Calculated properties

| Formula | Case | Method | Remark | Core-level Ru 3d5/2 binding energy (from the Fermi level, calibrated to one measured line) [eV] | Core-level Ru 3d5/2 binding-energy shift (relative to the substrate's own line) [eV] | Initial-state part of the Ru 3d5/2 shift (relative to the substrate's own line) [eV] | Final-state (screening) part of the Ru 3d5/2 shift (relative to the substrate's own line) [eV] |
|---|---|---|---|---|---|---|---|
| (2×2)-O/Ru(0001) (0.25 ML, hcp hollow) | surface Ru atom (bonded to H and 9 Ru; 1.3 Å below the adsorbate-free surface's top heavy atom) beside the adsorbed product of the step Ti(NMe2)4 → Ti(NMe2)3* + NMe2*, adsorbate coverage of 0.99 per nm² | r2SCAN ΔSCF on r2SCAN+rVV10 geometries | its lab check passed, but had no case like this; the product may have lower forms | 279.63 | -0.36 | -0.34 | -0.02 |